Calculated properties

## Ga2AuNb3 [Cmmm, orthorhombic]
r2SCAN results
unscreened intraband plasma energy: 4.88 eV
unscreened plasma energy (minimum over polarisation directions): 3.44 eV
lowest plasmon frequency: 17.24 eV
total solar absorptance of an opaque surface: 42 %
daylight transmittance of a 10 nm film: 24 %
width of the hyperbolic region: 0.00 eV

## AuCa2Si2 [C2/m, monoclinic]
r2SCAN results
ħω_p: 3.09 eV
Fermi velocity vF (rms): 5.02 ×10⁵ m/s
resistivity–mean free path product (ρλ): 27.7 ×10⁻¹⁶ Ω m²
minimum plasma frequency: 1.84 eV
maximum plasma frequency: 3.98 eV
product of resistivity and electron mean free path along the most favourable axis: 19.0 ×10⁻¹⁶ Ω m²

## VO [Pmmn, orthorhombic]
r2SCAN+U results
b-axis hole mass mh,b: 2.7 mₑ
effective hole mass parallel to a: 3.1 mₑ
hole effective mass along the c axis: 38 mₑ

## ZnAu2La8 [C2/m, monoclinic]
r2SCAN results
colour parameter L*: 86
a* value: 0.00
CIELAB yellow-blue coordinate b*: 2
colour coordinate C* (CIELAB): 2